{"compound": "Ruddlesden-Popper Ba₂RuO₄", "method": "hybrid DFT (HSE06)", "mean atomic volume [Å³/atom]": 14.9}